{"compound": "Cr2SnO6", "space_group": "P4_2/mnm", "system": "(1 1 0) facet", "method": "DFT (r2SCAN)", "surface energy γ [J/m²]": 1.0}
{"compound": "Ag3V(SO4)3", "space_group": "P-1", "system": "(1 1 0) facet", "method": "DFT (r2SCAN)", "surface energy γ [J/m²]": 0.6}
{"compound": "LaCo2Al9", "space_group": "P6/mmm", "system": "(30-31) facet", "method": "DFT (r2SCAN)", "surface energy γ [J/m²]": 0.8}
{"compound": "ZnSiTeO6", "space_group": "P4_2nm", "system": "(1 1 1) facet", "method": "DFT (r2SCAN)", "remark": "may be polar", "surface energy γ [J/m²]": 1.1}
{"compound": "CuV2O6", "space_group": "Pbcn", "system": "(1 1 0) facet", "method": "r²SCAN+U+rVV10", "surface energy γ [J/m²]": 0.9}
{"compound": "ScAg3In2", "space_group": "P-62m", "system": "(10-10) surface", "method": "DFT (r2SCAN)", "surface energy γ [J/m²]": 0.7}
{"compound": "LaPt4Hg", "space_group": "Cmmm", "system": "(1 3 1) facet", "method": "DFT (r2SCAN)", "surface energy γ [J/m²]": 1.3}
{"compound": "Ti6Co7Al16", "space_group": "Fm-3m", "system": "(2 1 0) facet", "method": "DFT (r2SCAN)", "surface energy γ [J/m²]": 2.2}
{"compound": "Al2WO6", "space_group": "Pbcn", "system": "(131) surface", "method": "DFT (r2SCAN)", "surface energy γ [J/m²]": 1.2}
{"compound": "ThMo2O8", "space_group": "P2_12_12_1", "system": "(1 0 2) facet", "method": "DFT (r2SCAN)", "surface energy γ [J/m²]": 0.5}
{"compound": "Ca3Th3F16", "space_group": "P321", "system": "(01-11) facet", "method": "r²SCAN+rVV10", "surface energy γ [J/m²]": 0.8}
{"compound": "B-V2O5", "space_group": "C2/c", "system": "(1 1 1) facet", "method": "r²SCAN+U+rVV10", "surface energy γ [J/m²]": 0.5}